First-principles data

[r2SCAN+rVV10 with HSE06 band edges] Cu(111) on MgO(001) (rock salt structure): n-type barrier height = 3.51 eV
[HSE06 with r2SCAN's spin-orbit shift] MoxW1−xTe2 (x = 0.25)/WSSe vdW heterojunction: calculated energy gap of WSSe = 1.904 eV, calculated energy gap of Mo0.25W0.75Te2 = 1.223 eV
[r2SCAN+rVV10 with HSE06 band edges] P-43m Cu3TaSe4(110) on F-43m CdTe(110): band offset VBM(Cu3TaSe4) − VBM(CdTe) = -0.08 eV, band offset CBM(Cu3TaSe4) − CBM(CdTe) = 1.03 eV
[r2SCAN+rVV10] Sn (100)/β-silicon nitride-type Si3N4 (0001) interface: interfacial distance = 2.32 angstrom
[r2SCAN+rVV10 with HSE06 band edges] R-3m NaLuS2(10-14) on R-3m NaTmS2(10-14) (remark: 4f levels left out): band offset VBM(NaLuS2) − VBM(NaTmS2) = 0.03 eV, band offset CBM(NaLuS2) − CBM(NaTmS2) = 0.11 eV
[r2SCAN with HSE06 band edges] RhGe contact on ZnO (0001) (remark: this method failed its lab check): n-type barrier height = -0.09 eV, p-type barrier height = 2.59 eV
[HSE06 + spin-orbit coupling] MgS1−xSex (x = 0.375)/GaAs1−xSbx (x = 0.25) heterojunction, strained to InP (110) (remark: this method failed a lab check: barrier for electrons): band offset CBM(GaAs0.75Sb0.25) − CBM(MgS0.625Se0.375) = -0.783 eV
[r2SCAN+rVV10 with HSE06 band edges] tetragonal AgAlS2 (103) grown on tetragonal AgInS2 (103) (remark: not checked against measurements): band offset VBM(AgAlS2) − VBM(AgInS2) = -0.42 eV, band offset CBM(AgAlS2) − CBM(AgInS2) = 1.31 eV